Calculated properties

ordered Hf0.5Zr0.5O2 in P-1, no. 2, point defect Al(i), an ordered alloy by HSE06 -> nearest-neighbour Al–O distance, charge state 0 1.85 Å, nearest-neighbour Al–O distance, charge state -1 1.93 Å